[ωB97M-V/C-PCM//B3LYP-D4] SiH₂-Si + F⁻ reaction in water (Si–Si cleavage, (100)-like edge of the H-capped Si10 cage), 3 extra explicit H2O, [etchant] = 1 M, direct, adduct-free alternative to the lowest pathway found (remark: this method missed its lab check; rough, as a constrained structure stands in for a saddle): ΔG‡ at 25 °C (maximum rise in G from the reactants or any prior minimum) = 87.6 kJ/mol